Simulation summary

HSE06 predicts that Ti incorporated on the Hf sublattice adjacent to a Si vacancy in HfSiO4 in I4_1/amd (charge -1, spin 1/2, about C2v symmetry, nucleus: Hf with 8 O at 2.12 to 2.18 Å, 2.14 Å from the atom with the most spin) has a net spin on the atom (in its Voronoi cell) of -0.014 electrons, a net p spin on the atom (in its PAW sphere) of -0.001 electrons and a net d spin on the atom (in its PAW sphere) of -0.016 electrons. HSE06-D3(BJ)//r2SCAN+rVV10 gives the reaction N-SiF3* + NH3 → N-SiF2(NH2)* + HF (co-reactant's ligand exchange; following N-H* + SiF4 → N-SiF3* + HF; the grafted Si is bonded to one NH of the surface) on (0001)-oriented beta-Si3N4 with surface concentrations of 6.0 NH2/nm2 and 6.0 NH/nm2 (simulation cell of area 1.50 nm²) (remark: r2SCAN+rVV10 missed its lab check on barriers) an activation barrier (from the adsorbed state) of 0.85 eV, a transition-state energy (relative to the separated reactants) of 0.34 eV, a reverse barrier (from the adsorbed products) of 0.32 eV and an overall barrier (largest rise from any state to a later one, desorption included) of 1.31 eV.